Crystal, System, Functional, Remark, Result
In diffusion along the coincidence interface of Cu(111) with Ti-terminated TiN(111), "matched at 4:3 surface cells, rotated by 30°, TiN strained by -2.4% and -2.4%", PBEsol, the same calculation in r2SCAN missed its lab check; an idealized interface, energy of substitutional In relative to the lowest-energy In configuration there 0.00 eV; ΔE(In_Cu–V_Cu) vs. the lowest-energy In configuration there 0.58 eV
lattice diffusion of In in Rh, -, r2SCAN, this method missed its lab check, energy of substitutional In relative to the lowest-energy In configuration there 0.00 eV; ΔE(In_Rh–V_Rh) vs. the lowest-energy In configuration there 1.55 eV